CsLiGeF6 [P312, no. 149] (+3% biaxial strain parallel to (0001)) was studied in HSE06, where its calculated direct band gap equals 8.447 eV, its strain energy per atom equals 4.542 meV atom⁻¹ and its mean in-plane stress σ∥ (positive = tensile) equals 1.342 GPa. Within r2SCAN, MgNb2O5 [Cmcm, no. 63] is found to have a crystal density of 4.268 g cm⁻³, an average nearest-neighbor distance of 1.907 Å, a unit cell dimension a of 3.923 Å, a lattice parameter b of 10.15 Å, a c lattice constant of 11.34 Å and an average distance from the Nb site to its first coordination shell of 1.754 Å. Within WC, SrPbSO6 [P312] (on the lattice of CaPbSO6) (remark: without LO-TO splitting) is found to have a top zone-centre optical mode of 723 cm⁻¹. Within PBEsol, MgGa2SnN4 [Pmm2, no. 25] is found to have an electron effective mass m* of 0.11 mₑ.